{"formula": "ordered inverse spinel magnesium indium oxide", "sg": "P4₁22, #91", "case": "wavelength: 266, thickness: 1200, diameter: 40, bias: 3, gap: HSE06, bands: semilocal", "xc": "AMSET (on r2SCAN's bands)", "electron drift mobility in the photodiode [cm2/V·s]": 232.3, "hole mobility in the photodiode [cm2/V·s]": 6.7}
{"formula": "Zr₂S", "sg": "P6₃/mmc, #194", "xc": "r²SCAN", "elastic shear modulus [GPa]": 67, "Young's modulus of elasticity [GPa]": 172}
{"formula": "Mg₃GeTe", "sg": "R3m, #160", "xc": "r2SCAN+rVV10", "bulk modulus K [GPa]": 43}
{"formula": "Ba₃Sc₂O₆", "sg": "I4/mmm, #139", "xc": "r²SCAN", "calculated smallest direct gap [eV]": 2.41}
{"formula": "KLa₂Ga₃GeAs₄O₂", "sg": "P2₁/m, #11", "xc": "HSE", "calculated smallest direct gap [eV]": 0.79, "mass per unit volume [g/cc]": 5.22, "energy relative to the most stable decomposition products [meV per atom]": 5}
{"formula": "GeNbSbO₆", "sg": "P3, #143", "xc": "r2SCAN+rVV10", "bulk modulus K [GPa]": 68}
{"formula": "Sc₃S₄", "sg": "R3̄m, #166", "xc": "r²SCAN", "current spin polarization P (majority minus minority) [%]": 0.00, "minimum directional plasma frequency [eV]": 0.35, "maximum directional plasma frequency ω_p,max [eV]": 3.06, "product of bulk resistivity and electron mean free path [10⁻¹⁶ Ω m²]": 33.8, "(ρλ)_min (best transport axis) [10⁻¹⁶ Ω m²]": 22.7, "rms Fermi velocity [10⁵ m/s]": 4.26}
{"formula": "Sc₂NbMo₂C₄H", "sg": "R3m, #160", "xc": "GGA-PBEsol", "elastic shear modulus [GPa]": 147, "Young's modulus of elasticity [GPa]": 366}
{"formula": "BiTaOF₆", "sg": "Aem2, #39", "xc": "r2SCANh", "calculated bandgap [eV]": 4.96}
{"formula": "LiAl₂F₇", "sg": "C2/c, #15", "xc": "DD-RSH-CAM", "calculated bandgap [eV]": 14.84}
{"formula": "Nb₆PtAl(221) slab", "sg": "Pm3̄, #200", "xc": "r²SCAN", "E_vac − E_F [eV]": 3.92}
{"formula": "Ta₄Ru₂C", "sg": "Fd3̄m, #227", "xc": "r2SCAN, at 300 K with vibrations", "V(300 K) from r2SCAN with phonon contributions [Å³/atom]": 15.10}
{"formula": "Sc2Co", "sg": "I4/mcm", "xc": "r²SCAN", "largest atom-resolved magnetic moment [μB]": 0.87, "saturation magnetic polarisation J_s [T]": 0.00, "spin polarization ratio at the Fermi energy (absolute value) [%]": 0.00}
{"formula": "Ba(IO₃)₂·H₂O", "sg": "C2/c, #15", "xc": "r2SCAN+rVV10", "total magnetic moment per atom [μ_B/atom]": 0.00}
{"formula": "AcTa₇O₁₉", "sg": "P1, #1", "case": "temperature: 300", "xc": "r²SCAN", "κ_L along c at 300 K (r2SCAN-BTE) [W m⁻¹ K⁻¹]": 2.31}
{"formula": "MnAl₂GeO₆", "sg": "R3, #146", "xc": "r2SCAN+U", "calculated bandgap [eV]": 3.19}
{"formula": "Se₈S", "sg": "C2, #5", "case": "temperature: 300", "xc": "r2SCAN+rVV10", "r2SCAN Boltzmann-transport lattice thermal conductivity κ_l along the best-conducting direction at 300 K [W m⁻¹ K⁻¹]": 3.42, "lattice contribution to the thermal conductivity at 300 K (directional average, single isotope per element, r2SCAN + BTE) [W m⁻¹ K⁻¹]": 1.60, "four-phonon contribution to the total scattering rate of heat-carrying phonons at 300 K (BTE, r2SCAN) [%]": 15.0, "Λ_50 at 300 K (phonon BTE, r2SCAN) [nm]": 8.4, "r2SCAN-BTE κ_l ∥ a at 300 K [W m⁻¹ K⁻¹]": 0.68, "κ_lat,b (300 K, BTE, r2SCAN) [W m⁻¹ K⁻¹]": 0.63}
{"formula": "SrBi₂O₆", "sg": "P3̄1m, #162", "xc": "HSE", "calculated smallest direct gap [eV]": 2.95}
{"formula": "YScTe₃Se", "sg": "P1̄, #2", "xc": "r²SCAN", "mass per unit volume [g/cc]": 5.58, "energy relative to the most stable decomposition products [meV per atom]": 67, "E_coh [eV atom⁻¹]": 4.30}
{"formula": "Zn₂W₃O₈", "sg": "P2₁3, #198", "xc": "Boltzmann equation in r2SCAN+U", "coherence fraction κ_C/κ_L at 300 K (r2SCAN+U, BTE) [%]": 4.55, "κ_lat anisotropy ratio (max/min) at 300 K from BTE calculations using r2SCAN with a Hubbard U correction": 1.00, "lattice thermal conductivity along the least conductive direction at 300 K (BTE, r2SCAN+U) [W m⁻¹ K⁻¹]": 7.31, "r2SCAN+U BTE mode-averaged phonon linewidth normalized by frequency at 300 K [%]": 1.14, "average lattice thermal conductivity at 300 K (r2SCAN+U) [W m⁻¹ K⁻¹]": 7.30}
{"formula": "Si₂As", "sg": "R3̄m, #166", "xc": "HSE", "calculated smallest direct gap [eV]": 1.53}
{"formula": "BiAlSiS₄", "sg": "Ccce, #68", "xc": "r²SCAN", "calculated smallest direct gap [eV]": 0.77}
{"formula": "Zr₆Ti₂Re(203̄) slab", "sg": "C2/m, #12", "xc": "r²SCAN", "E_surf [J m-2]": 1.88}
{"formula": "Gd₂Fe₃Ni₇(110) slab", "sg": "C2/m, #12", "xc": "r²SCAN", "E_vac − E_F [eV]": 4.08}